[r²SCAN] Rh2O3(III)-type indium(III) oxide, (010) slab, O-terminated, with O and O beneath: shift of the outer O atoms toward the vacuum, relative to the slab midplane = -0.25 angstrom
[r2SCAN+rVV10] Rb2CuBr3 in Pnma, (013) surface, ending in Cu over Rb: shift of the outer Cu atoms toward the vacuum, relative to the slab midplane = -0.60 angstrom
[r2SCAN+rVV10] monoclinic GeIrS3 in No. 11, (001) slab, S-terminated, with S and Ge beneath: shift of the outer S atoms toward the vacuum, relative to the slab midplane = 0.02 angstrom
[r²SCAN] SrCu2S2 in Pnma, (001) surface, ending in SrS over Cu: shift of the outer S atoms toward the vacuum, relative to the slab midplane = 0.04 angstrom, shift of the outer Sr atoms toward the vacuum, relative to the slab midplane = -0.31 angstrom
[r²SCAN] Ca4Rh3H12 in Im-3m, (100) surface, ending in half a plane of Ca4H2 over H: shift of the outer Ca atoms toward the vacuum, relative to the slab midplane = -0.31 angstrom, shift of the outer H atoms toward the vacuum, relative to the slab midplane = -0.09 angstrom
[r²SCAN] CaNi12B6 in R-3m, (10-11) surface, ending in half a plane of Ca over 2 Ni: shift of the outer Ca atoms toward the vacuum, relative to the slab midplane = -0.21 angstrom
[r²SCAN] monoclinic RbVO2(SeO4)·3H2O in No. 4, (100) slab, H-terminated, with O and O beneath: shift of the outer H atoms toward the vacuum, relative to the slab midplane = -0.85 angstrom
[r²SCAN] cubic Mo3Pd2N in No. 213, (100) slab, terminated by a half layer of MoN, with Pd beneath: shift of the outer Mo atoms toward the vacuum, relative to the slab midplane = -0.29 angstrom, shift of the outer N atoms toward the vacuum, relative to the slab midplane = -0.41 angstrom
[r2SCAN+rVV10] triclinic Pb(AsF6)F in No. 2, (011) slab, PbF-terminated, with F beneath: shift of the outer F atoms toward the vacuum, relative to the slab midplane = -0.01 angstrom, shift of the outer Pb atoms toward the vacuum, relative to the slab midplane = -0.25 angstrom
[r²SCAN] La5Ir2O12 in C2/m, (11-2) surface, ending in O over IrO4: shift of the outer O atoms toward the vacuum, relative to the slab midplane = -0.09 angstrom
[r²SCAN] monoclinic MgAl4O7 in No. 15, (110) slab, O-terminated, with Al beneath: shift of the outer O atoms toward the vacuum, relative to the slab midplane = 0.05 angstrom
[r2SCAN+rVV10] Cd3Zn2TeSe4 in Imm2, (010) surface, ending in Se over Zn: shift of the outer Se atoms toward the vacuum, relative to the slab midplane = 0.10 angstrom
[r²SCAN] monoclinic TlZnPO4 (thallium zinc phosphate) in No. 4, (100) slab, Tl-terminated, with O beneath: shift of the outer Tl atoms toward the vacuum, relative to the slab midplane = -0.17 angstrom
[r²SCAN] monoclinic Pt2GaSn in No. 11, (001) slab, Ga-terminated, with 2 Pt beneath: shift of the outer Ga atoms toward the vacuum, relative to the slab midplane = -0.21 angstrom
[r²SCAN] hexagonal Y5Ge3O in No. 193, (0001) slab, terminated by a half layer of Y2O, with Y3Ge3 beneath: shift of the outer Y atoms toward the vacuum, relative to the slab midplane = 0.09 angstrom, shift of the outer O atoms toward the vacuum, relative to the slab midplane = -0.70 angstrom
[r2SCAN+rVV10] orthorhombic Ba2ZnSe3 in No. 62, (100) slab, Ba-terminated, with Se, a half layer of Ba, Se, Zn and Se beneath: shift of the outer Ba atoms toward the vacuum, relative to the slab midplane = -0.28 angstrom
[r2SCAN+U] perovskite sodium uranate(V), (001) slab, terminated by 2 O, with O beneath: shift of the outer O atoms toward the vacuum, relative to the slab midplane = -0.31 angstrom
[r²SCAN] LaP3O9 in C2221, (010) surface, ending in 2 O over 2 P: shift of the outer O atoms toward the vacuum, relative to the slab midplane = 0.03 angstrom
[r2SCAN+rVV10] monoclinic C12H8Cl2N4Ni in No. 14, (001) slab, N-terminated, with C beneath: shift of the outer N atoms toward the vacuum, relative to the slab midplane = -0.23 angstrom
[r²SCAN] tetragonal LaAu3In4 in No. 123, (112) slab, Au-terminated, with 2 In beneath: shift of the outer Au atoms toward the vacuum, relative to the slab midplane = -0.57 angstrom
[r²SCAN] Al2SiO5 in Pnnm, (110) surface, ending in 2 O over half a plane of Al2Si2O2 and O: shift of the outer O atoms toward the vacuum, relative to the slab midplane = -0.10 angstrom
[r²SCAN] monoclinic ScAl3N4 in No. 8, (010) slab, ScAl3N4-terminated, with ScAl3N4 beneath: shift of the outer Sc atoms toward the vacuum, relative to the slab midplane = 0.22 angstrom
[r²SCAN] NdGeSi in Imma, (001) surface, ending in Ge over Nd: shift of the outer Ge atoms toward the vacuum, relative to the slab midplane = -0.27 angstrom
[r2SCAN+U] monoclinic MnSe2O5 in No. 15, (110) slab, Se-terminated, with O beneath: shift of the outer Se atoms toward the vacuum, relative to the slab midplane = -0.23 angstrom